[HSE06 on r2SCAN geometries] non-crystalline In–Ga–Zn oxide with [In]:[Ga]:[Zn] = 1:1:2, Zn atom (neighbours O at 1.90 and 1.95 Å; nearest metal Ga at 2.82 Å; 1.78 Å from the defect) at an O vacancy with one H 3.4 Å away (charge 0; as H on metal; the missing O was bonded to 1 Ga and 3 Zn; the metals nearest to the vacant site are Zn at 1.8 Å, Ga at 1.8 Å, Zn at 2.9 Å, Zn at 3.4 Å and Zn at 3.4 Å) (remark: not checked against measurements; a learned potential made the glass; the isotropic part lacks core polarization; this form is never the stable one in HSE06): contact hyperfine coupling to the Zn-67 nucleus = 273 MHz, ⁶⁷Zn hyperfine principal value (smallest in magnitude) = 260 MHz, principal ⁶⁷Zn hyperfine coupling constant of intermediate magnitude = 266 MHz, principal ⁶⁷Zn hyperfine coupling constant of largest magnitude = 293 MHz
[r²SCAN] amorphous In-Zn oxide (In:Zn = 1:5), Zn atom (neighbours O at 1.95, 1.96, 2.05, 2.12 and 2.45 Å; nearest metal Zn at 2.87 Å; 5.66 Å from the defect) at an O vacancy holding one H (charge 0; as H on metal; the missing O was bonded to 3 In; nearest metals In at 2.1 Å, In at 2.2 Å, In at 2.8 Å, In at 3.5 Å and Zn at 3.6 Å) (remark: not checked against measurements; a learned potential made the glass; it may ionize in a larger cell; the isotropic part lacks core polarization; this form is never the stable one in HSE06): contact hyperfine coupling to the Zn-67 nucleus = 8.5 MHz, ⁶⁷Zn hyperfine principal value (smallest in magnitude) = 7.7 MHz, principal ⁶⁷Zn hyperfine coupling constant of intermediate magnitude = 7.9 MHz, principal ⁶⁷Zn hyperfine coupling constant of largest magnitude = 9.7 MHz
[LAK on r2SCAN geometries] non-crystalline In–Ga–Zn oxide with [In]:[Ga]:[Zn] = 4:2:3, Zn atom (neighbours O at 1.94, 1.95, 1.98 and 2.35 Å; nearest metal Ga at 2.87 Å; 1.92 Å from the defect) at an O vacancy with one H 3.1 Å away (charge 0; as H on metal; the missing O was bonded to 1 In, 1 Ga and 2 Zn; the metals nearest to the vacant site are Zn at 1.9 Å, In at 2.2 Å, In at 2.4 Å, Ga at 2.7 Å and Ga at 3.4 Å) (remark: not checked against measurements; a learned potential made the glass; it may ionize in a larger cell; the isotropic part lacks core polarization; this form is never the stable one in HSE06): contact hyperfine coupling to the Zn-67 nucleus = 68.2 MHz, ⁶⁷Zn hyperfine principal value (smallest in magnitude) = 64.2 MHz, principal ⁶⁷Zn hyperfine coupling constant of intermediate magnitude = 65.4 MHz, principal ⁶⁷Zn hyperfine coupling constant of largest magnitude = 75.0 MHz
[LAK on r2SCAN geometries] underdense amorphous InGaZnO4 of density 4.75 g/cm³, Zn atom (neighbours O at 1.86, 1.88 and 1.91 Å; nearest metal Ga at 3.06 Å; 4.64 Å from the defect) at an O vacancy with two H 3.0 Å away (charge +1; as H2; the missing O was bonded to 1 Ga and 2 Zn; the metals nearest to the vacant site are Ga at 1.8 Å, Zn at 2.6 Å, Zn at 2.8 Å, In at 3.1 Å and Ga at 3.7 Å) (remark: not checked against measurements; a learned potential made the glass; the structure isn't a minimum in HSE06; the isotropic part lacks core polarization; this form is never the stable one in HSE06): contact hyperfine coupling to the Zn-67 nucleus = 18.3 MHz, ⁶⁷Zn hyperfine principal value (smallest in magnitude) = 17.4 MHz, principal ⁶⁷Zn hyperfine coupling constant of intermediate magnitude = 18.1 MHz, principal ⁶⁷Zn hyperfine coupling constant of largest magnitude = 19.5 MHz
[LAK on r2SCAN geometries] non-crystalline In–Ga–Zn oxide with [In]:[Ga]:[Zn] = 1:1:4, metal with the most spin at an O vacancy (charge +1) (remark: not checked against measurements; a learned potential made the glass; the isotropic part lacks core polarization; such forms are almost never the stable ones; most sites may ionize in a larger cell): mean isotropic ⁶⁷Zn hyperfine coupling constant over 10 sites where that is Zn = 294 MHz, minimum isotropic ⁶⁷Zn HFC over 10 sites where that is Zn = 219 MHz, ⁶⁷Zn A_iso, maximum over the 10 sites where that atom is Zn = 441 MHz, 1σ scatter of the zinc-67 isotropic hyperfine interaction over 10 sites where that metal is Zn = 76 MHz
[LAK on r2SCAN geometries] non-crystalline In–Ga–Zn oxide with [In]:[Ga]:[Zn] = 3:1:1, Zn atom (neighbours O at 1.93, 2.06, 2.07 and 2.08 Å; nearest metal In at 3.06 Å; 3.12 Å from the defect) at an O vacancy holding one H (charge 0; as H on metal; the missing O was bonded to 2 In and 2 Zn; nearest metals Zn at 1.9 Å, In at 2.3 Å, In at 2.3 Å, Zn at 2.5 Å and Zn at 3.1 Å) (remark: not checked against measurements; a learned potential made the glass; it may ionize in a larger cell; the isotropic part lacks core polarization; this form is never the stable one in HSE06): contact hyperfine coupling to the Zn-67 nucleus = 77.9 MHz, ⁶⁷Zn hyperfine principal value (smallest in magnitude) = 73.5 MHz, principal ⁶⁷Zn hyperfine coupling constant of intermediate magnitude = 75.2 MHz, principal ⁶⁷Zn hyperfine coupling constant of largest magnitude = 85.0 MHz
[HSE06 on r2SCAN geometries] amorphous In-Zn oxide (In:Zn = 5:1), Zn atom (neighbours O at 1.93, 1.98, 1.98 and 2.11 Å; nearest metal Zn at 3.15 Å; 4.17 Å from the defect) at interstitial H (charge 0; as H on metal; nearest metals Zn at 1.8 Å, In at 2.2 Å, In at 2.8 Å, In at 3.0 Å and Zn at 3.1 Å) (remark: a learned potential made the glass; the structure isn't a minimum in HSE06; the isotropic part lacks core polarization; this form is never the stable one in HSE06): contact hyperfine coupling to the Zn-67 nucleus = -11.5 MHz, ⁶⁷Zn hyperfine principal value (smallest in magnitude) = -5.6 MHz, principal ⁶⁷Zn hyperfine coupling constant of intermediate magnitude = -14.1 MHz, principal ⁶⁷Zn hyperfine coupling constant of largest magnitude = -14.7 MHz
[r²SCAN] amorphous In-Ga-Zn oxide (In:Ga:Zn = 3:2:1), Zn atom (neighbours O at 1.87, 1.91 and 2.06 Å; nearest metal Ga at 2.66 Å; 1.68 Å from the defect) at an O vacancy with one H 3.4 Å away (charge 0; as H on metal; the missing O was bonded to 1 Ga and 3 Zn; the metals nearest to the vacant site are Zn at 1.7 Å, Ga at 1.8 Å, Zn at 2.0 Å, In at 3.2 Å and Ga at 3.5 Å) (remark: not checked against measurements; a learned potential made the glass; the isotropic part lacks core polarization; this form is never the stable one in HSE06): contact hyperfine coupling to the Zn-67 nucleus = 146 MHz, ⁶⁷Zn hyperfine principal value (smallest in magnitude) = 132 MHz, principal ⁶⁷Zn hyperfine coupling constant of intermediate magnitude = 139 MHz, principal ⁶⁷Zn hyperfine coupling constant of largest magnitude = 167 MHz
[HSE06 on r2SCAN geometries] amorphous Ga-Zn oxide (Ga:Zn = 1:5), Zn atom (neighbours O at 1.92, 1.97, 1.99 and 2.04 Å; nearest metal Ga at 2.87 Å; 5.03 Å from the defect) at an O vacancy holding one H (charge 0; as H on metal; the missing O was bonded to 1 Ga and 2 Zn; nearest metals Ga at 1.8 Å, Zn at 1.9 Å, Zn at 1.9 Å, Zn at 3.2 Å and Zn at 3.3 Å) (remark: not checked against measurements; a learned potential made the glass; it may ionize in a larger cell; the isotropic part lacks core polarization; this form is never the stable one in HSE06): contact hyperfine coupling to the Zn-67 nucleus = 15.1 MHz, ⁶⁷Zn hyperfine principal value (smallest in magnitude) = 14.5 MHz, principal ⁶⁷Zn hyperfine coupling constant of intermediate magnitude = 14.6 MHz, principal ⁶⁷Zn hyperfine coupling constant of largest magnitude = 16.3 MHz
[LAK on r2SCAN geometries] amorphous Ga-Zn mixed oxide with a molar Ga-to-Zn ratio of 1:1, Zn atom (neighbours O at 1.90, 1.95 and 2.05 Å; nearest metal Zn at 2.85 Å; 2.08 Å from the defect) with the most spin in its sphere at an O vacancy holding one H (charge 0; as H on metal; the missing O was bonded to 1 Ga and 2 Zn; nearest metals Ga at 1.7 Å, Zn at 2.0 Å, Zn at 2.1 Å, Ga at 2.9 Å and Zn at 3.3 Å) (remark: not checked against measurements; a learned potential made the glass; it may ionize in a larger cell; the isotropic part lacks core polarization; this form is never the stable one in HSE06): contact hyperfine coupling to the Zn-67 nucleus = 543 MHz, ⁶⁷Zn hyperfine principal value (smallest in magnitude) = 530 MHz, principal ⁶⁷Zn hyperfine coupling constant of intermediate magnitude = 532 MHz, principal ⁶⁷Zn hyperfine coupling constant of largest magnitude = 568 MHz